The (C(O)–Mg(Si)) defect complex in α-quartz O2Si (charge -1, spin 1/2, about C1 symmetry, nucleus: Si with 3 O at 1.63 to 1.65 Å and 1 C at 1.79 Å, 1.79 Å from the atom with the most spin) was studied in r²SCAN on HSE06 geometries (remark: the isotropic part lacks core polarization), where its ²⁹Si Fermi contact term equals 47.9 MHz and its ²⁹Si anisotropic hyperfine parameter b (with A∥ = a + 2b) equals -5.77 MHz.
SiBr2* → SiBr* + Br* on Si-terminated C54-TiSi2(111) (17.6 preadsorbed Si/nm²) (slab cell with a surface area of 1.36 nm²) was studied in rev-vdW-DF2 (remark: this method missed its lab check on clean surfaces' barriers; the layer has a lower arrangement that the search missed; the barrier may be far too high, as the path may not begin at the reactant's lowest pose; the surface itself rearranges; the layer rearranges into a lower form than its reference; the search may have missed a lower arrangement of the layer; the clean surface's value is doubtful), where its change in transition-state energy from the clean surface, with both energies relative to the gas equals -0.91 eV.
Within r²SCAN, an O atom (bonded to 1 In, 1 Ga and 2 Zn; 2.63 Å from the defect) at interstitial H (charge -1; as H on metal; nearest metals In at 1.9 Å, In at 2.0 Å, In at 2.2 Å, Zn at 2.9 Å and Ga at 3.2 Å) in a-InGaZnO (In:Ga:Zn = 2:2:1) (remark: such values missed their lab check; a learned potential made the glass; usually not the lowest form at this charge) is found to have a ¹⁷O NMR quadrupolar coupling parameter C_Q of -2.91 MHz and a ηQ of 0.54.
Within r²SCAN+rVV10//rev-vdW-DF2, CF3(a) → CF2(a) + F(a) on the Cu(111) facet (remark: the same calculation in rev-vdW-DF2 missed its lab check) is found to have a transition-state energy relative to the adsorbed reactant of 0.36 eV.
Within r²SCAN, an O atom (bonded to 2 In and 2 Zn; 3.09 Å from the defect) at an O vacancy holding two H (charge +2; as one H on metal and a hydroxyl; the missing O was bonded to 2 In and 2 Zn; nearest metals In at 2.2 Å, In at 2.6 Å, Zn at 2.7 Å, Zn at 3.0 Å and In at 3.8 Å) in a-InGaZnO (In:Ga:Zn = 2:1:2) (remark: such values missed their lab check; a learned potential made the glass; the structure isn't a minimum in HSE06) is found to have a ¹⁷O NMR quadrupolar coupling parameter C_Q of 2.30 MHz and a ηQ of 0.47.
Within scalar-relativistic r²SCAN, a pair of neutral Mn and Ta atoms in vacuum (lowest-energy state found, ratio of the interatomic potential to the unscreened nuclear repulsion) (remark: not checked against measurements) is found to have an interatomic screening function at 0.7 Å separation of 0.0176, an interatomic screening function at 0.8 Å separation of 0.0111 and an interatomic screening function at 0.9 Å separation of 0.00706.
Within CCSD(T)//PBE0-D3(BJ), the gas-phase reaction TiHF3 → TiF2 + HF (remark: not checked against measurements) is found to have a ΔH_rxn at 298 K of 296.0 kJ/mol.
the reaction Mo(Cp)* → Mo* + (Cp)* on Mo(110) precovered with 10.7 O per nm² (slab cell with a surface area of 1.12 nm²) was studied in optB88-vdW//rev-vdW-DF2 (remark: this method puts whole depositions too far uphill; the layer rearranges into a higher form than its reference, and a lower one may exist; the layer has a lower arrangement that the search missed), where its ΔrE for separately adsorbed species equals 1.22 eV.
gaseous Ge(NMe2) (name: (dimethylamido)germanium) was studied in B2GP-PLYP-D3(BJ)//ωB97X-D3(BJ) (remark: not checked against measurements), where its IP_vert equals 6.45 eV, its adiabatic ionisation energy equals 6.39 eV and its electron affinity at the fixed neutral geometry equals 0.04 eV.
cyclo[CH2CH2CH2CH2CH2CH2]* on Ni(111) was studied in detailed balance with unit sticking on rev-vdW-DF2 (remark: this method missed its lab check on binding energies), where its log10 of the desorption rate constant in s⁻¹ at 200 °C equals 9.0, its log10 of the desorption rate constant in s⁻¹ at 300 °C equals 10.1 and its log10 of the desorption rate constant in s⁻¹ at 400 °C equals 10.8.
Within HSE, H interstitial (H_i) near the interface, o-Hf0.5Zr0.5O2(100) on a-SiO2 (on the a-SiO2 side, 2.7 Å from interface 2, bonds: 1 O at charge +1, 1 Si and 1 Zr at charge -1) (remark: one site in one model) is found to have a net magnetic moment (spin only) in charge state 0 of 1 Bohr magnetons, an intrinsic atomic orbital charge, H atom, q = 0 of 0.01 e and a largest Hirshfeld-projected spin on any one atom, an H atom, charge state 0 of 0.90 Bohr magnetons.
Within one-shot HSE06 on r²SCAN+rVV10 orbitals and geometries, a free-standing (001) film of 6 cation layers cut from polar orthorhombic (Pca21) ZrO2 (polar axis c, 1×2 cell, with 3 × (OH⁻ added on the positive face and H⁺ added on the negative face) per 53 Å² cell) (remark: this method missed its lab check; sensitive to the arrangement of H; the k-mesh can miss a band edge) is found to have an ionisation energy from the bulk band edge (polarisation's positive face) of 7.99 eV and an IE from the bulk valence band edge (P⁻ face) of 7.47 eV.
Within ωB97X-D3(BJ), gaseous Al(vinyl)Cl2⁻ (doublet, anion of: dichloro(vinyl)aluminium) is found to have a central atom–ligand distance d(Al–C) of 1.984 angstrom, a central atom–ligand distance d(Al–Cl) of 2.209 angstrom, a carbon–aluminum–chlorine angle of 108 deg and a Cl–Al–Cl angle of 108 deg.
Within transition-state theory on r²SCAN+rVV10, FC6H4NH2 adsorbed on a-Si3N4 surface bearing 4.3 NH2 groups and 4.3 NH groups per nm² (in-plane cell area 1.16 nm²) (remark: not checked against measurements; one patch of a glass that a learned potential made; the reference surface relaxed to a lower form; the slab has a lower form) is found to have an Arrhenius activation energy of molecular desorption at 250 °C of 0.79 eV, a log10 A (s⁻¹), molecular desorption, 250 °C of 17.6, a log10 of the molecular desorption rate constant in s⁻¹ at 150 °C of 8.2, a log10 of the molecular desorption rate constant in s⁻¹ at 250 °C of 10.0, a log10 of the molecular desorption rate constant in s⁻¹ at 350 °C of 11.2 and a log10 of the molecular desorption rate constant in s⁻¹ at 450 °C of 12.0.
gaseous ZnMe(NCO) was studied in PBE0-D3(BJ), where its distance from the central Zn to the ligand C atom equals 1.900 angstrom, its distance from the central Zn to the ligand N atom equals 1.793 angstrom, its partial charge on the central Zn from IAO population analysis equals 1.29 e and its central-atom Zn charge from Bader charge analysis equals 1.00 e.
the gas-phase dissociative electron attachment e⁻ + SiF3(OSiMe3) → SiF2(OSiMe3)⁻ + F was studied in B2GP-PLYP-D3(BJ)//ωB97X-D3(BJ) (remark: not checked against measurements), where its thermodynamic energy threshold E_thr at 0 K equals 5.02 eV.
An O atom (of a hydroxyl; neighbours Zn at 2.05 Å (which has 4 O), In at 2.22 Å (5 O), In at 2.25 Å (6 O); H at 0.966 Å; 0.97 Å from the defect) at interstitial H (charge +1; as a hydroxyl; nearest metals Zn at 2.5 Å, In at 2.8 Å, In at 2.8 Å, Ga at 3.0 Å and In at 3.1 Å) in a-InGaZnO4 (cooling rate 270 K/ps) was studied in HSE06 ΔSCF on r²SCAN geometries (remark: a learned potential made the glass; without the cell's charged background, about 0.2 eV higher per unit of positive charge), where its O 1s core-level binding energy shift relative to the O average in the defect-free film equals 1.83 eV.
Within transition-state theory on r²SCAN-D4//PBE0-D3(BJ), the gas-phase reaction MoHCl3(NCMe)2 → MoCl2(NCMe)2 + HCl (NCMe: acetonitrile) (remark: not checked against measurements; the products need a change of spin) is found to have a log10 of the high-pressure-limit unimolecular rate constant k∞ in s⁻¹ at 200 °C of -0.4, a log10 of the high-pressure-limit unimolecular rate constant k∞ in s⁻¹ at 300 °C of 2.2 and a log10 of the high-pressure-limit unimolecular rate constant k∞ in s⁻¹ at 400 °C of 3.9.
Within optB86b-vdW on r²SCAN geometries, Si(i) in hexagonal Zr in P63/mmc (remark: not checked against measurements) is found to have a solution energy of Si relative to bulk Si of 0.33 eV.
Within transition-state theory on HSE06-D3(BJ)//r²SCAN+rVV10, the etch step (*Si)2SiF2 + HF(g) + H2O(g) → (*Si)SiF3 + *SiH + H2O(g) (HF breaking the Si-Si back bond, with H2O as the proton's relay; once the site has reacted with 1 HF) on (2×1) Si0.5Ge0.5(100) with one hydrogen atom chemisorbed on each atom of the surface dimers (attack on the 2.35 Å bond of Si, initial distances to F, F, Si and Si of 1.60, 1.61, 2.34 and 2.35 Å respectively, 1.22 nm² slab cell) (remark: r2SCAN+rVV10 missed its lab check on barriers; one random arrangement of the alloy) is found to have a log₁₀[k(25 °C)/s⁻¹] for reaction from the adsorbed complex of -11.3, a log₁₀[k(250 °C)/s⁻¹] for reaction from the adsorbed complex of -1.8 and a log₁₀[k(600 °C)/s⁻¹] for reaction from the adsorbed complex of 3.2.
a pair of neutral Fe and Y atoms in vacuum (lowest-lying state found, measured from the free-atom dissociation limit) was studied in scalar-relativistic Hartree-Fock (remark: not checked against measurements), where its interaction energy at a separation of 2 Å equals 3.469 eV.
Within r²SCAN+rVV10//rev-vdW-DF2, the reaction CH3NH2(a) → CH2NH2(a) + H(a) on δ-Ni2Si(100), Ni termination, b < a < c axis convention (remark: not checked against measurements) is found to have a ΔrE for separately adsorbed species of 0.52 eV.
Within transition-state theory on CCSD(T)//PBE0-D3(BJ) with Lindemann falloff, the gas-phase reaction Si2H6 → SiH3SiH + H2 (remark: the same calculation in ωB97M-V missed its lab check on main-group rates; the saddle lies below the separated products) is found to have a log10 of the rate coefficient in s⁻¹ at 300 °C with N2 as bath gas at 100 Pa of -5.6.
Within r²SCAN+rVV10//rev-vdW-DF2, MoO2Br2(a) + H(a) → MoO2Br(a) + HBr(a) on tetragonal MoSi2(112) (Si-terminated) (remark: this method puts whole depositions too far uphill; the surface itself rearranges) is found to have a ΔrE for separately adsorbed species of 0.69 eV.